Simulation summary

With PET-OMat-S (machine-learned potential), we obtain for Mn2RuGaN (P4/mmm) a heat of formation of -0.3 eV atom⁻¹.
With PET-MAD-S 1.6 (machine-learned potential), we obtain for D022 NbAl3 (I4/mmm) a heat of formation of -0.5 eV atom⁻¹.
With PET-OMAD-S (machine-learned potential), we obtain for BaIn6Pb2 (P4/mmm) (remark: doubtful: it relaxed to a cell whose proportions differ from the given one's by over 8%) a heat of formation of -0.1 eV atom⁻¹.
Calculations on TaRh (P21/m) with DFT-LDA (remark: doubtful: it includes the strain energy of another functional's geometry) yield a heat of formation of -0.4 eV atom⁻¹.
Calculations on Ag3PdSc4 (P4/mmm) with DFT (PBEsol) yield a heat of formation of -0.5 eV atom⁻¹.
With hybrid DFT (HSE06), we obtain for Ba2PdNiSb2 (P-6m2) a heat of formation of -0.9 eV atom⁻¹.
Calculations on Sn2GeSi (R-3m) with SCAN+rVV10 (remark: doubtful: it includes the strain energy of another functional's geometry) yield a heat of formation of 0.2 eV atom⁻¹.
With AM05, we obtain for PSnTi2 (P63/mmc) a heat of formation of -0.9 eV atom⁻¹.